formula & symmetry & system & theory & remark & lowest plasmon energy for the most conductive or the average polarisation [eV] \\
\hline
intermetallic YRuSn$_{2}$ & Cmcm & wavelength: 633, thickness: 10 & PBEsol, for the best-conducting or the mean polarisation & - & 15.34 \\
calcium gallium silicide (CaGaSi) & P$\bar{6}$m2 & - & r²SCAN, for the best-conducting or the mean polarisation & above a zero of ε1 at 0.94 eV that is too damped to count & 13.70 \\
Zr$_{2}$B$_{2}$C & R$\bar{3}$m & wavelength: 633, thickness: 10 & PBE, for the best-conducting or the mean polarisation & - & 19.91 \\
intermetallic SrTl & Pm$\bar{3}$m & - & r²SCAN, for the best-conducting or the mean polarisation & above a zero of ε1 at 4.56 eV that is too damped to count & 6.71 \\
TiNiSb & F-43m & - & r²SCAN, for the best-conducting or the mean polarisation & - & 15.93 \\
Hf2SnN3 & R-3m & - & r²SCAN+rVV10, for the best-conducting or the mean polarisation & - & 8.90 \\
NiPo$_{2}$ & P$\bar{3}$m1 & - & r²SCAN+rVV10, for the best-conducting or the mean polarisation & - & 17.35 \\
magnesium iridium silicide (MgIr$_{3}$Si$_{7}$) & R$\bar{3}$c & - & r²SCAN, for the best-conducting or the mean polarisation & above a zero of ε1 at 0.79 eV that is too damped to count & 21.59 \\